Computed values

* oxygen vacancy near the interface of nitridation-treated SiO2 on the polar surfaces of 4H-SiC, 0.4 Å into the amorphous SiO2 from interface 1, the Si face, (0001), of 4H-SiC against nitrided SiO2, total charge 0, reaction: Si-Si + NH3 → Si-NH2 + H-Si: r2SCAN (remark: one path at one site in one model; an end point may not be fully relaxed; may include a change elsewhere in the stack; the path dips below its start; only H's modes are counted, with one too many at the saddle; not checked against measurements) change in forward barrier height due to zero-point energy, for hydrogen -0.083 eV, zero-point energy contribution to the forward reaction barrier for deuterium -0.059 eV, change in reverse barrier height due to zero-point energy, H case 0.011 eV, ZPE correction to the reverse activation energy (D) 0.008 eV, zero-point energy correction to the reaction energy, with hydrogen -0.094 eV, zero-point energy correction to the reaction energy, with deuterium -0.066 eV
* the reaction Ru(CH2CHCHCH2)(PhEt)* → Ru(cyclo[C(CHCH3)CHCHCHCHCH])(CH2CHCHCH2)* + H* on Ru(0001) precovered with 1.3 PhEt per nm², 1.59 nm² cell, PhEt: ethylbenzene: rev-vdW-DF2 ZPE(TS) − ZPE(reactant state) -0.13 eV
* O vacancy near the SiO2/Si0.75Ge0.25(001) interface, Si0.75Ge0.25 coherently strained to Si, 0.9 Å into the Si0.75Ge0.25 from interface 1, total charge 0, reaction: Si-Si + H2O → Si-OH + H-Si: r2SCAN (remark: one path at one site in one model; the bonds that change differ from those named; the reactants have a lower arrangement; only H's modes are counted, with one too many at the saddle; not checked against measurements) change in forward barrier height due to zero-point energy, for hydrogen -0.060 eV, zero-point energy contribution to the forward reaction barrier for deuterium -0.042 eV, change in reverse barrier height due to zero-point energy, H case 0.045 eV, ZPE correction to the reverse activation energy (D) 0.032 eV
* the reaction SiH2I2* → SiHI2* + H* on Ni/Si-terminated NiSi(010) (axes b < a < c): rev-vdW-DF2 (remark: the barrier may be far too high, as the path may not begin at the reactant's lowest pose) ZPE(TS) − ZPE(reactant state) -0.08 eV
* near-interface N vacancy in Al2SiO5/GaN(0001), 0.8 Å into the GaN from interface 2, the N face, (000-1), of GaN against Al2SiO5, total charge +2, reaction: H in the N vacancy → the vacancy + H on a nearby anion: r2SCAN (remark: one path at one site in one model; may include a change elsewhere in the stack; only H's modes are counted; not checked against measurements) change in forward barrier height due to zero-point energy, for hydrogen -0.027 eV, zero-point energy contribution to the forward reaction barrier for deuterium -0.019 eV, change in reverse barrier height due to zero-point energy, H case -0.188 eV, ZPE correction to the reverse activation energy (D) -0.133 eV, zero-point energy correction to the reaction energy, with hydrogen 0.161 eV, zero-point energy correction to the reaction energy, with deuterium 0.114 eV
* vacant oxygen site near the boundary between amorphous SiO2 and the (-201) face of β-phase Ga2O3, 1.5 Å into the amorphous SiO2 from interface 1, total charge 0, reaction: among the atoms of Si-Si + H2, a step that breaks H-H and forms Ga-O, Si-H and Si-H: r2SCAN (remark: one path at one site in one model; a more direct path may be much lower; may include a change elsewhere in the stack; only H's modes are counted; not checked against measurements) change in forward barrier height due to zero-point energy, for hydrogen 0.050 eV, zero-point energy contribution to the forward reaction barrier for deuterium 0.036 eV, change in reverse barrier height due to zero-point energy, H case -0.069 eV, ZPE correction to the reverse activation energy (D) -0.049 eV, zero-point energy correction to the reaction energy, with hydrogen 0.119 eV, zero-point energy correction to the reaction energy, with deuterium 0.084 eV
* a regular Hf-O bond near the interface of amorphous HfO2 on monolayer WSe2, 2.4 Å into the amorphous HfO2 from interface 1, total charge 0, reaction: Hf-O + HF → Hf-F + H-O: r2SCAN+rVV10 (remark: one path at one site in one model; only H's modes are counted, with one too many at the saddle; not checked against measurements) change in forward barrier height due to zero-point energy, for hydrogen -0.043 eV, zero-point energy contribution to the forward reaction barrier for deuterium -0.031 eV, change in reverse barrier height due to zero-point energy, H case -0.071 eV, ZPE correction to the reverse activation energy (D) -0.050 eV, zero-point energy correction to the reaction energy, with hydrogen 0.028 eV, zero-point energy correction to the reaction energy, with deuterium 0.020 eV
* V_O defect in the interface region of a-Al2O3 on a-SiO2, 6.1 Å into the amorphous SiO2 from interface 1, total charge 0, reaction: among the atoms of Si-Si + H2O, a step that breaks O-H and forms Si-H: r2SCAN (remark: one path at one site in one model; a more direct path may be much lower; may include a change elsewhere in the stack; the start is hardly a minimum; the top is that of the reactants' approach, before the bond breaks; the bond breaks after this top; only H's modes are counted, with one too many at the saddle; not checked against measurements) change in forward barrier height due to zero-point energy, for hydrogen -0.016 eV, zero-point energy contribution to the forward reaction barrier for deuterium -0.011 eV, change in reverse barrier height due to zero-point energy, H case 0.056 eV, ZPE correction to the reverse activation energy (D) 0.040 eV, zero-point energy correction to the reaction energy, with hydrogen -0.072 eV, zero-point energy correction to the reaction energy, with deuterium -0.051 eV